Computed values

At the transition-state theory on HSE06-D3(BJ)//r2SCAN+rVV10 level, the reaction O-[C6H12BO2]* + MoCl5 → O-MoCl4* + [C6H12BO2]Cl at a full inhibitor layer of pinacolborane (bound by HBpin + H* → BC6H12O2* + H2; 2.8 per nm²) on a-SiO₂ (4.1 OH/nm²) (1.45 nm² slab cell, gas phase at 10 Pa) (remark: not checked against measurements; one patch of a glass that a learned potential made; the reference layer relaxed to a lower form; the slab has a lower form; with estimated vibrations) shows an Arrhenius activation energy of the reaction from the adsorbed state at 400 °C of 2.22 eV, a lg(k/s⁻¹) for the reaction starting from the adsorbed state, 400 °C of -4.4, a log10(k_rev/s⁻¹) at 400 °C of 6.7 and a base-10 logarithm of the reactive sticking coefficient, 400 °C of -16.4. At the transition-state theory on HSE06-D3(BJ)//r2SCAN+rVV10 level, the reaction O-H* + MoO2(acac)2 → O-MoO2(acac)* + Hacac (MoO2(acac)2 = bis(acetylacetonato)dioxomolybdenum) on β-Si₃N₄(0001) slab carrying 6.0 OH and 6.0 NH surface groups per nm² (1.50 nm² slab cell, gas phase at 10 Pa) (remark: r2SCAN+rVV10 missed its lab check on sticking probabilities; the slab has a lower form) shows an Arrhenius activation energy of the reaction from the adsorbed state at 250 °C of 0.73 eV, a lg(k/s⁻¹) for the reaction starting from the adsorbed state, 250 °C of 5.5, a log10(k_rev/s⁻¹) at 250 °C of 8.4 and a base-10 logarithm of the reactive sticking coefficient, 250 °C of -0.8. According to transition-state theory on optB88-vdW//r2SCAN+rVV10, the reaction Mo(NtBu)2(NMe2)2 → C12H29MoN4* + H* (by C-H scission; Mo(NtBu)2(NMe2)2 = bis(tert-butylimido)bis(dimethylamido)molybdenum) on bare (110) face of tungsten (1.48 nm² slab cell, gas phase at 10 Pa) (remark: r2SCAN+rVV10 missed its lab check on sticking probabilities; with estimated vibrations) has an Arrhenius activation energy of the reaction from the adsorbed state at 250 °C of 0.35 eV, a lg(k/s⁻¹) for the reaction starting from the adsorbed state, 250 °C of 9.8, a log10(k_rev/s⁻¹) at 250 °C of 1.0 and a base-10 logarithm of the reactive sticking coefficient, 250 °C of 0.0. At the transition-state theory on rev-vdW-DF2//r2SCAN+rVV10 level, the reaction Hf(OtBu)4 → C16H35HfO4* + H* (by C-H scission; Hf(OtBu)4 = tetrakis(tert-butoxo)hafnium) at a full inhibitor layer of pyridine (bound by pyridine → pyridine*; 2.5 per nm²) on bare (0001) face of ruthenium (1.57 nm² slab cell, gas phase at 10 Pa) (remark: not checked against measurements; the inhibitors move aside, over an unknown barrier; with estimated vibrations) shows an Arrhenius activation energy of the reaction from the adsorbed state at 250 °C of 1.71 eV, a lg(k/s⁻¹) for the reaction starting from the adsorbed state, 250 °C of -5.1, a log10(k_rev/s⁻¹) at 250 °C of 5.8 and a base-10 logarithm of the reactive sticking coefficient, 250 °C of -17.6. According to transition-state theory on ωB97M-V//r2SCAN+rVV10, the reaction [C2H3O2]* + Hf(OtBu)4 → OtBu* + [C2H3O2]Hf(OtBu)3* (Hf(OtBu)4 = tetrakis(tert-butoxo)hafnium) at a full inhibitor layer of acetic acid (bound by AcOH + OH* → C2H3O2* + H2O; 6.7 per nm²) on a-HfO₂ (6.7 OH/nm²) (1.19 nm² slab cell, gas phase at 10 Pa) (remark: not checked against measurements; crowded by its periodic images; from a constrained structure, not a true saddle; one patch of a glass that a learned potential made; other bonds change too; with estimated vibrations) has an Arrhenius activation energy of the reaction from the adsorbed state at 250 °C of 2.13 eV, a lg(k/s⁻¹) for the reaction starting from the adsorbed state, 250 °C of -7.4 and a log10 of the forward rate per site in s⁻¹ at 250 °C, ignoring the reverse reaction of -14.5.